Computed values

Within ωB97X-D3(BJ), gaseous Pt(CO)2(py) (name: dicarbonyl(pyridine)platinum) is found to have a zero-point energy of 2.911 eV.
gaseous MnCp(CO)(PH3)⁺ (sextet, cation of: carbonyl(cyclopentadienyl)(phosphine)manganese) was studied in ωB97X-D3(BJ) (remark: a ground state's spin is unsure), where its zero-point energy equals 3.212 eV.
gaseous VCl3(NHtBu)⁺ (singlet, cation of: (tert-butylamido)trichlorovanadium) was studied in ωB97X-D3(BJ) (remark: the ion is at best metastable), where its zero-point energy equals 3.912 eV.
Within ωB97X-D3(BJ), gaseous La(allyl)3 (name: tris(allyl)lanthanum) is found to have a zero-point energy of 5.635 eV.
gaseous S(OiPr)2 (name: diisopropoxosulfur) was studied in ωB97X-D3(BJ), where its zero-point energy equals 5.431 eV.
Within ωB97X-D3(BJ), gaseous Zr(vinyl)(NMe2)3⁺ (doublet, rearranged, cation of: tris(dimethylamido)(vinyl)zirconium) is found to have a zero-point energy of 7.798 eV.
gaseous AsH(OiPr)2⁺ (doublet, cation of: diisopropoxyarsine) was studied in ωB97X-D3(BJ), where its zero-point energy equals 5.611 eV.
Within ωB97X-D3(BJ), gaseous BH(iPr)2 (name: diisopropylborane) is found to have a zero-point energy of 5.460 eV.
Within ωB97X-D3(BJ), gaseous SbMe2(NiPr2)⁻ (doublet, anion of: (diisopropylamido)dimethylantimony) (remark: the ion is at best metastable) is found to have a zero-point energy of 7.194 eV.
Within ωB97X-D3(BJ), gaseous Ge(NH2)(dmamp)⁻ (doublet, rearranged, anion of: amido(1-dimethylamino-2-methyl-2-propoxo)germanium) (remark: the ion is at best metastable) is found to have a zero-point energy of 6.089 eV.
Within ωB97X-D3(BJ), gaseous SiF3(iPr-amd)⁺ (doublet, cation of: (N,N'-diisopropylacetamidinato)trifluorosilane) is found to have a zero-point energy of 6.964 eV.
gaseous W(C2Me2)(CO)5 (name: (2-butyne)pentacarbonyltungsten) was studied in ωB97X-D3(BJ), where its zero-point energy equals 3.494 eV.
gaseous La(NEtMe)2(OH)⁻ (doublet, anion of: bis(ethylmethylamido)(hydroxo)lanthanum) was studied in ωB97X-D3(BJ), where its zero-point energy equals 6.227 eV.
Within ωB97X-D3(BJ), gaseous PdCl2(tmeda) (name: dichloro(tetramethylethylenediamine)palladium) is found to have a zero-point energy of 6.331 eV.
Within ωB97X-D3(BJ), gaseous SiCl2(PMe3)⁻ (doublet, in loosely held pieces, anion of: dichloro(trimethylphosphine)silicon) is found to have a zero-point energy of 3.168 eV.
Within ωB97X-D3(BJ), gaseous S(OtBu)2⁻ (doublet, anion of: bis(tert-butoxo)sulfur) is found to have a zero-point energy of 6.809 eV.